DFT results

[GGA-PBEsol] CaB₂Se₄ in Cccm: G_H = 28.09 GPa, VRH-averaged elastic modulus E = 69.59 GPa, Hill-averaged Poisson ratio = 0.239, polycrystalline longitudinal elastic wave velocity v_l = 4.314 km s⁻¹, speed of sound (shear waves, polycrystal) = 2.527 km s⁻¹